First-principles data

formula	space group	system	functional	remark	result
LiTlMg2Zn4S8	#111	-	the study of doping limits (r²SCAN+rVV10, against HSE06's band edges)	-	VBM-referenced Fermi energy at the hole-doping limit 1.10 eV; n-type dopability limit below the conduction-band minimum (CBM) 0.98 eV; lower of the two doping limits, each measured into the gap from its band edge 0.98 eV
(20-1)-oriented Pb11In6SnTe12I6 surface	#8	-	r²SCAN+rVV10	-	E_surf 0.29 J m⁻²
Cu2Si2O5	#4	-	r2SCAN	-	magnetization M 0.00 Bohr magnetons per atom
Zn3GaOF7	#44	-	HSE06	-	cell volume per atom 11.6 A^3/atom
CuAl2O4	Fd-3m	bands: r2scan, kelvin: 600	r²SCAN+DMFT on the frontier bands at 600 K, paramagnetic	-	band gap in the paramagnetic state (frontier-band DMFT) 3.4 eV; persistent local magnetic moment along one axis in the paramagnetic state (frontier-band DMFT) 1 μB
KMn2(PO4)3	#198	-	r²SCAN+U	-	calculated VBM–CBM gap 1.95 eV
CdMn2FeTe4	I-42m	-	r²SCAN+rVV10	-	G 13 GPa; Young's modulus of elasticity 35 GPa
(101)-oriented SrCoGe3 surface	#107	no spin	r2SCAN	-	E_surf 1.00 J m⁻²
(331)-oriented Y2Co2O7 surface	#227	-	r2SCAN	may be polar	E_surf 1.34 J m⁻²
ordered Ba0.75Sr0.25Te0.5Se0.5	#166	-	r²SCAN+rVV10	-	bulk elastic modulus 37 GPa
CsLi2Sb	#59	-	r²SCAN+rVV10	-	bulk elastic modulus 18 GPa
CsRbSiTe3	#2	-	r²SCAN+rVV10	-	bulk elastic modulus 13 GPa